* HfTiSiGe in Pm: SevenNet-0 (machine-learned potential) cell volume per atom 16.7 Å³/atom